crystal, symmetry, case, method, remark, result
amorphous indium gallium oxide with an atomic In:Ga ratio of 1:2, -, "O atom (neighbours Ga at 1.94 Å (which has 6 O), Ga at 1.98 Å (5 O), Ga at 2.12 Å (4 O), In at 2.20 Å (6 O); 3.1 Å from the defect) at an O vacancy (charge +1; the missing O was bonded to 2 In and 1 Ga; nearest metals Ga at 1.9 Å, In at 2.7 Å, Ga at 3.0 Å, Ga at 3.2 Å and In at 3.2 Å)", HSE06 on r²SCAN geometries, not checked against measurements; a learned potential made the glass; it may ionize in a larger cell; this form is never the stable one in HSE06, isotropic ¹⁷O hyperfine coupling -60.7 MHz; principal ¹⁷O hyperfine value (smallest in size) -50.2 MHz; principal ¹⁷O hyperfine value (middle in size) -50.4 MHz; principal ¹⁷O hyperfine value (largest in size) -81.6 MHz
α-quartz SiO2, P3221, "F on O's site next to a vacancy of O, in its lowest form at each charge", DD-r²SCAN, not checked against measurements, "lowest principal value of the elastic dipole (positive if it expands the crystal) (charge +1, Fermi level at the valence band top) -10.5 eV; middle principal value of the elastic dipole (positive if it expands the crystal) (charge +1, Fermi level at the valence band top) -0.5 eV; highest principal value of the elastic dipole (positive if it expands the crystal) (charge +1, Fermi level at the valence band top) 1.1 eV"
zinc-blende InP, F4̄3m, Cᵢ, DFT-HSE06, -, "distance from the C atom to its nearest neighbour, P (charge +2) 1.60 Å; distance from the C atom to its nearest neighbour, P (charge +1) 1.75 Å; distance from the C atom to its nearest neighbour, P (charge 0) 1.70 Å"
gas-phase reaction HfCp2Cl2 + C6H5OH → Hf(OC6H5)CpCl2 + CpH, -, "second reactant: a molecular model of a phenolic hydroxyl; surface modeled: an oxidised carbon mask, or a resist", PBE0-D3(BJ)//ωB97X-D3(BJ), "not checked against measurements; part of the path wasn't followed, so the barrier may be higher", "activation enthalpy at 298 K (from separated reactants, singlet path) 60.3 kJ/mol"
wurtzite GaN, -, "O(N)-Va(Ga) associate, charge -2, atom: O with 3 Ga at 1.89 to 1.90 Å, part of the defect", DFT-r2SCAN, -, Bader charge of O (ground state) -1.30 e
tetragonal (P42/nmc) ZrO2 with Al on 6.25% of the cation sites and compensating vacancies on 1.56% of the O sites, -, "clamped to the polar phase's (001) plane at -1% biaxial strain, in its own lowest orientation, one quasi-random Zr30Al2O63 cell", r²SCAN+rVV10, -, density 5.967 g/cm³; effective polar phonon frequency 240 cm-1
sapphire (Al₂O₃), -, "Rh(Al), net magnetization 2 μB (q = -2), 1 μB (q = -3)", DFT-HSE06, one charge is never the lowest (negative U), transition level above valence band (-2/-3) 7.95 eV; transition level below conduction band (-2/-3) 0.17 eV
gaseous ZnCl2(PMe3), -, -, PBE0-D3(BJ), -, dipole moment 8.30 D; HOMO energy -7.41 eV; theoretical HOMO-LUMO gap 6.63 eV; zero-point energy 306.1 kJ/mol; standard entropy at 298 K 468 J/(mol K); harmonic wavenumber of the strongest infrared band 982 cm-1
"ZrO₂ (polar orthorhombic, No. 29) doped with Ga on 12.5% of cation sites and F on 6.25% of anion sites", -, "unstressed, disorder represented by a single Zr₂₈Ga₄O₆₀F₄ quasirandom cell", DFT (LDA), -, mean static permittivity (at fixed strain) 30.0; static permittivity along the long axis a (at fixed strain) 20.6; static permittivity along b (at fixed strain) 26.1; static permittivity along the polar axis c (at fixed strain) 43.3
indium gallium zinc oxide (InGaZnO₄), P2/m, "Hf(In)-Oᵢ associate, Ga and Zn ordered in rows, charge +2, spin 1/2, on the In site with 6 O at a mean 2.19 Å, about Cs symmetry, nucleus: Ga with 5 O at 1.86 to 2.22 Å, 2.22 Å from the atom with the most spin", r²SCAN on HSE06 geometries, the isotropic part lacks core polarization; in a test radical the isotropic part was over 25% off the all-electron value, isotropic ⁶⁹Ga hyperfine coupling a 0.33 MHz; axial ⁶⁹Ga hyperfine coupling b (A∥ = a + 2b) 0.39 MHz
m-HfO₂, -, "F(O)-N(O) associate, charge -1, spin 1/2, on the O site with 4 Hf at a mean 2.20 Å and the O site with 3 Hf at a mean 2.08 Å, about C1 symmetry, nucleus: N with 4 Hf at 2.11 to 2.19 Å, part of the defect, 4.56 Å from the atom with the most spin", r²SCAN on HSE06 geometries, in a test radical the isotropic part was over 25% off the all-electron value, isotropic ¹⁴N hyperfine coupling a 0.26 MHz; axial ¹⁴N hyperfine coupling b (A∥ = a + 2b) 0.09 MHz
the reaction SiIOCH3* → CH3O* + SiI* on Si-terminated NbSi2(10-12), -, -, optB88-vdW//rev-vdW-DF2, not checked against measurements; the surface itself rearranges; a pose with a barely broken bond is lower, reaction energy (each species adsorbed separately) -0.64 eV
the aqueous equilibrium [Fe(H2O)6]³⁺ + C2H4NO2⁻ ⇌ [Fe(C2H4NO2)(H2O)4]²⁺ + 2 H2O, -, "ligand, in any protonation state: acetohydroxamate", r²SCAN-D4/SMD//B3LYP-D4 with no outer waters, the same calculation in ωB97M-V/SMD missed its lab check; the method's mean absolute error on like measurements is 8.8 log units, log10 of the binding constant at 25 °C 32.9
"Sc,Ta-codoped polar orthorhombic ZrO₂ (Pca2₁) with 12.5% Sc and 12.5% Ta on the cation sites", -, "zero stress, single Zr₂₄Sc₄Ta₄O₆₄ SQS, single domain, axis 1 ∥ long axis, axis 3 ∥ P (fluorite reference)", DFT-r2SCAN, not checked against measurements, piezoelectric constant e33 -1.55 C/m²; piezoelectric constant e31 -2.45 C/m²; piezoelectric constant e32 -1.97 C/m²; piezoelectric constant e15 -0.41 C/m²; piezoelectric constant e24 0.69 C/m²
"H-containing amorphous SiBCN (8 at.% H, simulated as Si₂₈B₂₄N₅₄C₈H₁₀)", -, "reaction Si-N + H2O → Si-OH + H-N of one molecule with one Si-N bond, for a single 1.86 Å bond selected for its low transition-state energy, attacked Si coordinated by 3 N and 1 C, leaving N by 3 Si at 107° and 119° to that bond", r²SCAN+rVV10, this method missed its lab check on reaction energies; the glass is a bond-switching model; this glass's gap and easiest reactions may be those of defects, "free energy of reaction (each gas at 1 bar, 25 °C) -1.27 eV; free energy of reaction (each gas at 1 bar, 400 °C) -0.63 eV; free energy of reaction (each gas at 1 bar, 900 °C) 0.18 eV"
bare (0001) face of ruthenium, -, "reaction MoCl5 → MoCl4* + Cl* at a full inhibitor layer of trimethoxy(propyl)silane (bound by Si(nPr)(OMe)3 → SiC6H15O3* + ½ H2; 1.9 per nm²), less one molecule per cell,, in-plane cell area 1.57 nm², pressure of the gas 10 Pa", transition-state theory on optB88-vdW//r²SCAN+rVV10, "not checked against measurements; other bonds change too; the product can fall back, so it assumes a further step that takes 1 s; with estimated vibrations", "log10 of the net rate per site in s⁻¹, ignoring competing reactions (250 °C) 4.0; log10 of the net rate per site in s⁻¹, ignoring competing reactions (400 °C) 3.6; log10 of the net rate per site in s⁻¹, ignoring competing reactions (550 °C) 3.2"
Langmuir–Hinshelwood step Al(CH₃)₂* + MoCl₄* → Al(CH₃)₂Cl* + MoCl₃* on Mo(110), -, -, harmonic transition-state theory on rev-vdW-DF2, "this method missed its lab check on barriers; close to its periodic image, so may depend on the cell's size; only an estimate, as no saddle converged", "log10 of the forward rate constant in s⁻¹ (200 °C, per site at unit coverages) 5.3; log10 of the forward rate constant in s⁻¹ (300 °C, per site at unit coverages) 6.5; log10 of the forward rate constant in s⁻¹ (400 °C, per site at unit coverages) 7.4; log10 of the backward rate constant in s⁻¹ (300 °C, per site at unit coverages) 13.1"
Si-O hydrolysis step in acidic wet etching of low-k OSG (modeled by the Si(CH₃)₃-OSiH₃ cluster) with aqueous H₃O⁺, -, "adduct-free direct pathway, 1 M etchant, 3 added explicit waters", DLPNO-CCSD(T)/CBS//B3LYP-D4 plus ωB97M-V/SMD solvation, "this method missed its lab check; probably too high, as the hydronium must stay beside the bond", "Gibbs energy barrier at 25 °C (largest rise from the reactants or any minimum reached first) 99.5 kJ/mol; log10 of the Eyring rate per bond in s⁻¹ (25 °C, 1 mol/L of etchant) -4.6"
production of NH₂⁻ plus InH₂ by dissociative attachment of a free electron to vapor-phase InH₂(NH₂), -, -, PBE0-D3(BJ)//ωB97X-D3(BJ), not checked against measurements, thermochemical threshold energy at 0 K 2.62 eV
YAl3N4, Cm, "Mn on Y's site, an ordered alloy", DD-RSH-CAM, the carriers may be the host's own; a charge may not be stable; a further charge may be stable; this method missed its lab check, highest stable charge 3 e
rutile GeO₂, P4₂/mnm, "N(O), charge 0, spin 1/2, about C2v symmetry, nucleus: O with 3 Ge at 1.88 to 1.92 Å, 2.69 Å from the atom with the most spin, mean of 4 alike", DFT-HSE06, -, isotropic ¹⁷O hyperfine coupling a -6.60 MHz; axial ¹⁷O hyperfine coupling b (A∥ = a + 2b) -3.39 MHz; quadrupole coupling eQVzz/h of ¹⁷O 7.85 MHz; field-gradient asymmetry η 0.06; net spin on the atom (in its Voronoi cell) 0.018 electrons; net s spin on the atom (in its PAW sphere) 0.001 electrons
NiSb2, Pnnm, "r2SCAN structure, axes c < a < b", DFT-HSE06, -, ballistic conductance per area (across the (001) plane) 0.534 ×10¹⁵ S/m²; ballistic conductance per area (across the (100) plane) 0.493 ×10¹⁵ S/m²; ballistic conductance per area (across the (010) plane) 0.458 ×10¹⁵ S/m²; ballistic conductance per area (across the (110) plane) 0.490 ×10¹⁵ S/m²; ballistic conductance per area (across the (101) plane) 0.544 ×10¹⁵ S/m²; ballistic conductance per area (across the (011) plane) 0.517 ×10¹⁵ S/m²
Cu, Fm3̄m, "decohesion at a (111) layer of ruthenium atoms substituting for copper, 4.52 Ru atoms/nm² (1 per 4 primitive surface cells), charge-neutral supercell, cleaved between atomic layers 2.06 Å apart", RPBE on rescaled r²SCAN geometries, not checked against measurements, "change in the rigid work of separation per Ru atom (from the pure crystal's) 0.43 eV; peak traction (in rigid separation, estimated at r2SCAN's peak opening) 20.1 GPa; relative change in the peak traction (from the pure crystal's, estimated at r2SCAN's peak opening) 15.7 %"
Si(100)-(2×1) with H-Si-Si-H surface dimers (one H per dimer atom), -, "reaction Si-H* + MoCp2H2 → Si-MoH(C5H5)2* + H2 (MoCp2H2 = bis(cyclopentadienyl)dihydridomolybdenum), 1.18 nm² surface unit cell", optB88-vdW//r²SCAN+rVV10, not checked against measurements, reaction energy (from the separated reactants to the adsorbed products) -0.95 eV; reaction energy (from the separated reactants to the separated products) -0.86 eV; desorption energy of the gaseous product 0.08 eV